distrontium silicate (Fddd) by DFT (PBEsol) -> conduction-band effective mass 0.42 m₀
In3 Pd2 Sr2 (C2/m), (001) slab, 7.0 Å film by DFT (PBEsol) -> work function Φ 3.98 eV
Al1 Ga2 Y6 (P-62m) by MACE-MPA-0 (machine-learned potential) -> ΔHf -0.37 eV per atom
In1 Se2, atomically thin sheet by DFT-LDA -> ionisation energy 5.64 eV
Ag2 Pd3 Sr1 (P6/mmm) by DFT (PBEsol) -> cell volume per atom 19.0 Å3/atom
Mo3 Ti1 V8 (P3m1), tungsten-for-molybdenum substitution (W_{Mo}) (next to 3 Mo, 1 Ti and 12 V), 1 in 9 by DFT (PBEsol) -> energy of substitution -0.14 eV
Ta1 Ti1 W2 (F-43m), (110) slab, 9.0 Å film by HSE06 hybrid DFT -> N(E) within ~0.2 eV of EF 0.940 states/eV per atom
Hg2 Mg1 Se5 Zn2 (I-4m2), beryllium-for-magnesium substitution (BeMg), 1 in 5 by r2SCAN meta-GGA -> computed largest energy gap near the Fermi level 0.858 eV, computed highest occupied to lowest unoccupied eigenvalue gap 0.858 eV
Cr5 Ti3 (Im-3m) by DFT-LDA (remark: doubtful: the smearing may have much effect on the result) -> net magnetization 0.00 μ_B/atom
Al1 Au2, (110)-oriented slab, about 10 Å thick, with Cu for the outermost Au by HSE06 hybrid DFT -> N(E) within ~0.2 eV of EF 0.208 states/eV per atom
TaMnRuGa (F-43m), neutral Ru-on-Ta antisite, 32-atom cell by DFT (PBEsol) -> N(E) within ~0.4 eV of EF 0.877 states/eV per atom, spin polarisation in the vicinity of the Fermi level -46.86 %, M_tot per cell 8.286 μB, max. atomic spin moment ms 1.344 μB
In1 Se3 Y4 (I4/mmm) by DFT (PBEsol) -> N(E) within ~0.4 eV of EF 0.305 states/eV per atom